First-principles data

Task: estimate the LDA result for Mg-Hf co-doped wurtzite AlN with 8.33% Mg and 8.33% Hf on the cation sites ((0001) thin film under +1% biaxial strain, one quasirandom Al40Mg4Hf4N48 supercell) (remark: the same calculation in r2SCAN+rVV10 missed its lab check).
Answer: ε∞ perpendicular to c 4.82 and high-frequency dielectric constant parallel to the c axis 5.11

Task: estimate the r2SCAN result for Zn-Hf co-doped wurtzite Al0.67Sc0.33N with 4.17% Zn and 4.17% Hf on the cation sites (zero pressure, one Al28Sc16Hf2Zn2N48 SQS) (remark: the same calculation in r2SCAN+rVV10 missed its lab check).
Answer: ε∞ perpendicular to c 5.14 and high-frequency dielectric constant parallel to the c axis 5.42

Q: What does PBEsol give for Mg-Hf co-doped wurtzite AlN with 16.7% Mg and 16.7% Hf on the cation sites ((0001) thin film under -1% biaxial strain, one quasirandom Al32Mg8Hf8N48 supercell) (remark: the same calculation in r2SCAN+rVV10 missed its lab check)?
A: The ε∞ perpendicular to c is 5.20 and the high-frequency dielectric constant parallel to the c axis is 5.49.

Q: What does PBEsol give for wurtzite GaN with 8.33% Y on the cation sublattice ((0001) thin film under +2% biaxial strain, one quasirandom Ga44Y4N48 supercell) (remark: the same calculation in r2SCAN+rVV10 missed its lab check)?
A: The ε∞ perpendicular to c is 6.27 and the high-frequency dielectric constant parallel to the c axis is 6.32.